DFT results

tetragonal cesium superoxide, (001) plane strained biaxially by +2%, remaining dimensions unchanged
functional: LDA
wavenumber of the lowest-lying optical phonon at the Brillouin zone centre (negative if imaginary): 131.3 cm^-1